Ta3Ru in Immm, 99Ru Mössbauer spectrum | r²SCAN | δ(Ru) relative to metallic Ru 0.01 mm/s | electric quadrupole interaction parameter eQV_zz for ruthenium 0.59 mm/s | main component V_zz of the EFG tensor at Ru 7.67 ×10²¹ V/m² | electric field gradient asymmetry η at the ruthenium nucleus 0.24
SRO (SrRuO3) in #12, 99Ru Mössbauer parameters | r²SCAN | δ(Ru) relative to metallic Ru -0.20 mm/s | electric quadrupole interaction parameter eQV_zz for ruthenium 0.66 mm/s | main component V_zz of the EFG tensor at Ru 8.57 ×10²¹ V/m² | electric field gradient asymmetry η at the ruthenium nucleus 0.37
CrRu2Ir5 in #42, 99Ru Mössbauer parameters | r²SCAN | δ(Ru) relative to metallic Ru -0.13 mm/s | electric quadrupole interaction parameter eQV_zz for ruthenium -0.07 mm/s | main component V_zz of the EFG tensor at Ru -0.88 ×10²¹ V/m² | electric field gradient asymmetry η at the ruthenium nucleus 0.03
Fr2RuF6 in #164, 99Ru Mössbauer parameters | r²SCAN | δ(Ru) relative to metallic Ru -0.33 mm/s | electric quadrupole interaction parameter eQV_zz for ruthenium 1.95 mm/s | main component V_zz of the EFG tensor at Ru 25.1 ×10²¹ V/m² | electric field gradient asymmetry η at the ruthenium nucleus 0.09
DyRu2Ge2 in #139, 99Ru Mössbauer parameters | r²SCAN | δ(Ru) relative to metallic Ru -0.45 mm/s | electric quadrupole interaction parameter eQV_zz for ruthenium 0.35 mm/s | main component V_zz of the EFG tensor at Ru 4.54 ×10²¹ V/m² | electric field gradient asymmetry η at the ruthenium nucleus 0.00
Nb2RuZn3 in #194, 99Ru Mössbauer parameters | r²SCAN | δ(Ru) relative to metallic Ru -0.09 mm/s | electric quadrupole interaction parameter eQV_zz for ruthenium 0.22 mm/s | main component V_zz of the EFG tensor at Ru 2.82 ×10²¹ V/m² | electric field gradient asymmetry η at the ruthenium nucleus 0.00
Nb2RuSi2 in #127, 99Ru Mössbauer parameters | r²SCAN | δ(Ru) relative to metallic Ru -0.24 mm/s | electric quadrupole interaction parameter eQV_zz for ruthenium -0.05 mm/s | main component V_zz of the EFG tensor at Ru -0.65 ×10²¹ V/m² | electric field gradient asymmetry η at the ruthenium nucleus 0.00
MnRu2As in Fm-3m, 99Ru Mössbauer spectrum | r²SCAN | δ(Ru) relative to metallic Ru -0.59 mm/s | electric quadrupole interaction parameter eQV_zz for ruthenium 0.09 mm/s | main component V_zz of the EFG tensor at Ru 1.11 ×10²¹ V/m² | electric field gradient asymmetry η at the ruthenium nucleus 0.00
RuMo2Se4 in #2, 99Ru Mössbauer parameters | r²SCAN | δ(Ru) relative to metallic Ru -0.37 mm/s | electric quadrupole interaction parameter eQV_zz for ruthenium 0.31 mm/s | main component V_zz of the EFG tensor at Ru 3.96 ×10²¹ V/m² | electric field gradient asymmetry η at the ruthenium nucleus 0.93
Y2RuSn2 in #12, 99Ru Mössbauer parameters | r²SCAN | δ(Ru) relative to metallic Ru -0.35 mm/s | electric quadrupole interaction parameter eQV_zz for ruthenium 0.46 mm/s | main component V_zz of the EFG tensor at Ru 5.94 ×10²¹ V/m² | electric field gradient asymmetry η at the ruthenium nucleus 0.04
MnRu in #221, 99Ru Mössbauer parameters | r²SCAN | δ(Ru) relative to metallic Ru -0.10 mm/s | electric quadrupole interaction parameter eQV_zz for ruthenium 0.00 mm/s
RuAu2Zn5 in #139, 99Ru Mössbauer parameters | r²SCAN | δ(Ru) relative to metallic Ru -0.67 mm/s | electric quadrupole interaction parameter eQV_zz for ruthenium -0.10 mm/s | main component V_zz of the EFG tensor at Ru -1.24 ×10²¹ V/m² | electric field gradient asymmetry η at the ruthenium nucleus 0.00
C40H24F4N2O8Ru2 in #2, 99Ru Mössbauer parameters | r2SCAN+rVV10 | δ(Ru) relative to metallic Ru -0.49 mm/s | electric quadrupole interaction parameter eQV_zz for ruthenium 0.31 mm/s | main component V_zz of the EFG tensor at Ru 3.97 ×10²¹ V/m² | electric field gradient asymmetry η at the ruthenium nucleus 0.27
ScRuRhGe in F-43m, 99Ru Mössbauer spectrum | r²SCAN | δ(Ru) relative to metallic Ru -0.64 mm/s | electric quadrupole interaction parameter eQV_zz for ruthenium 0.00 mm/s
La9Ru2Ir4 in P-3c1, 99Ru Mössbauer spectrum | r²SCAN | δ(Ru) relative to metallic Ru 0.09 mm/s | electric quadrupole interaction parameter eQV_zz for ruthenium -0.45 mm/s | main component V_zz of the EFG tensor at Ru -5.86 ×10²¹ V/m² | electric field gradient asymmetry η at the ruthenium nucleus 0.00
LaRuSn in #12, 99Ru Mössbauer parameters | r²SCAN | δ(Ru) relative to metallic Ru -0.41 mm/s | electric quadrupole interaction parameter eQV_zz for ruthenium 1.28 mm/s | main component V_zz of the EFG tensor at Ru 16.5 ×10²¹ V/m² | electric field gradient asymmetry η at the ruthenium nucleus 0.53
Y3Ru2Ag in P4/mmm, 99Ru Mössbauer spectrum | r²SCAN | δ(Ru) relative to metallic Ru -0.11 mm/s | electric quadrupole interaction parameter eQV_zz for ruthenium 0.26 mm/s | main component V_zz of the EFG tensor at Ru 3.33 ×10²¹ V/m² | electric field gradient asymmetry η at the ruthenium nucleus 0.00
ScZr2Ru in P4mm, 99Ru Mössbauer spectrum | r²SCAN | δ(Ru) relative to metallic Ru -0.03 mm/s | electric quadrupole interaction parameter eQV_zz for ruthenium 0.20 mm/s | main component V_zz of the EFG tensor at Ru 2.64 ×10²¹ V/m² | electric field gradient asymmetry η at the ruthenium nucleus 0.00
CoRuSe4 in P21/c, 99Ru Mössbauer spectrum | r²SCAN | δ(Ru) relative to metallic Ru -0.54 mm/s | electric quadrupole interaction parameter eQV_zz for ruthenium -0.32 mm/s | main component V_zz of the EFG tensor at Ru -4.07 ×10²¹ V/m² | electric field gradient asymmetry η at the ruthenium nucleus 0.57
LaRuAsN in #129, 99Ru Mössbauer parameters | r²SCAN | δ(Ru) relative to metallic Ru -0.53 mm/s | electric quadrupole interaction parameter eQV_zz for ruthenium 0.28 mm/s | main component V_zz of the EFG tensor at Ru 3.61 ×10²¹ V/m² | electric field gradient asymmetry η at the ruthenium nucleus 0.00
Ca2RuSn3 in P63/mmc, 99Ru Mössbauer spectrum | r²SCAN | δ(Ru) relative to metallic Ru -0.68 mm/s | electric quadrupole interaction parameter eQV_zz for ruthenium 0.28 mm/s | main component V_zz of the EFG tensor at Ru 3.60 ×10²¹ V/m² | electric field gradient asymmetry η at the ruthenium nucleus 0.00
TaRuS4 in #38, 99Ru Mössbauer parameters | r2SCAN+rVV10 | δ(Ru) relative to metallic Ru -0.43 mm/s | electric quadrupole interaction parameter eQV_zz for ruthenium 0.15 mm/s | main component V_zz of the EFG tensor at Ru 1.88 ×10²¹ V/m² | electric field gradient asymmetry η at the ruthenium nucleus 0.99
La5Ru2Pt2 in Cmce, 99Ru Mössbauer spectrum | r²SCAN | δ(Ru) relative to metallic Ru 0.10 mm/s | electric quadrupole interaction parameter eQV_zz for ruthenium -0.46 mm/s | main component V_zz of the EFG tensor at Ru -5.89 ×10²¹ V/m² | electric field gradient asymmetry η at the ruthenium nucleus 0.19
La8RuRhPt2 in #10, 99Ru Mössbauer parameters | r²SCAN | δ(Ru) relative to metallic Ru 0.41 mm/s | electric quadrupole interaction parameter eQV_zz for ruthenium 0.60 mm/s | main component V_zz of the EFG tensor at Ru 7.69 ×10²¹ V/m² | electric field gradient asymmetry η at the ruthenium nucleus 1
Ru2CrGe in P4/mmm, 99Ru Mössbauer spectrum | r²SCAN | δ(Ru) relative to metallic Ru -0.40 mm/s | electric quadrupole interaction parameter eQV_zz for ruthenium 0.07 mm/s | main component V_zz of the EFG tensor at Ru 0.94 ×10²¹ V/m² | electric field gradient asymmetry η at the ruthenium nucleus 0.22
BaRu2Sb2 in I4/mmm, 99Ru Mössbauer spectrum | r2SCAN+rVV10 | δ(Ru) relative to metallic Ru -0.65 mm/s | electric quadrupole interaction parameter eQV_zz for ruthenium 0.06 mm/s | main component V_zz of the EFG tensor at Ru 0.81 ×10²¹ V/m² | electric field gradient asymmetry η at the ruthenium nucleus 0.00
Sc3RuGaAl2Ge2 in #38, 99Ru Mössbauer parameters | r²SCAN | δ(Ru) relative to metallic Ru -0.21 mm/s | electric quadrupole interaction parameter eQV_zz for ruthenium 0.12 mm/s | main component V_zz of the EFG tensor at Ru 1.56 ×10²¹ V/m² | electric field gradient asymmetry η at the ruthenium nucleus 0.90
Mg4RuPtGe2 in #187, 99Ru Mössbauer parameters | r²SCAN | δ(Ru) relative to metallic Ru -0.33 mm/s | electric quadrupole interaction parameter eQV_zz for ruthenium -0.63 mm/s | main component V_zz of the EFG tensor at Ru -8.15 ×10²¹ V/m² | electric field gradient asymmetry η at the ruthenium nucleus 0.00
Y5RuSi2 in #55, 99Ru Mössbauer parameters | r²SCAN | δ(Ru) relative to metallic Ru 0.33 mm/s | electric quadrupole interaction parameter eQV_zz for ruthenium -1.11 mm/s | main component V_zz of the EFG tensor at Ru -14.4 ×10²¹ V/m² | electric field gradient asymmetry η at the ruthenium nucleus 0.52
Sc3Ru2 in #139, 99Ru Mössbauer parameters | r²SCAN | δ(Ru) relative to metallic Ru -0.07 mm/s | electric quadrupole interaction parameter eQV_zz for ruthenium 0.20 mm/s | main component V_zz of the EFG tensor at Ru 2.61 ×10²¹ V/m² | electric field gradient asymmetry η at the ruthenium nucleus 0.00
YSc2Ru in #71, 99Ru Mössbauer parameters | r²SCAN | δ(Ru) relative to metallic Ru 0.04 mm/s | electric quadrupole interaction parameter eQV_zz for ruthenium 0.64 mm/s | main component V_zz of the EFG tensor at Ru 8.24 ×10²¹ V/m² | electric field gradient asymmetry η at the ruthenium nucleus 0.69
La5Ru2Sb in #140, 99Ru Mössbauer parameters | r²SCAN | δ(Ru) relative to metallic Ru 0.20 mm/s | electric quadrupole interaction parameter eQV_zz for ruthenium -0.16 mm/s | main component V_zz of the EFG tensor at Ru -2.12 ×10²¹ V/m² | electric field gradient asymmetry η at the ruthenium nucleus 0.43